First-principles data

When Se5 Te1 Zn6 in R32 is calculated with PBEsol (remark: doubtful: it includes the strain energy of another functional's geometry), the E_form is -0.33 eV atom⁻¹.